PBEsol predicts that H interstitial at the (011) twin boundary in MnP-type NiSi (one segregated atom for every 0.66 nm² of boundary) (remark: not checked against measurements) has a segregation energy for the energetically preferred site, interstitial solute in bulk NiSi as reference (negative = stable segregation) of -0.11 eV.

rev-vdW-DF2 gives interstitial H at the coincidence interface of Pnma NiSi(010) with two sheets of graphene (interfacial area of 1.13 nm² per solute, 4:21 surface-cell matching, rotated 12.6°, strains of 2.4% and 1% applied to the graphene) (remark: not checked against measurements; an idealized interface, with no sites tried inside the graphene) a segregation energy for the energetically preferred site, interstitial solute in bulk NiSi as reference (negative = stable segregation) of -1.47 eV.